Calculated properties

| crystal | symmetry | case | functional | strain energy [meV per atom] | average in-plane stress (σxx + σyy)/2 (tensile > 0) [GPa] |
|---|---|---|---|---|---|
| rhombohedral Hf2 N5 Nb1 Ti2 | R-3m, #166 | +2.4% biaxial strain in the (0001) plane, other dimensions held | PET-MAD-S 1.6 (machine-learned potential) | 18.66 | 11.28 |